Ra$_{2}$FeWO$_{6}$ (I4/mmm, tetragonal) by r²SCAN -> largest atomic moment 3.39 μB, magnetisation 0.00 T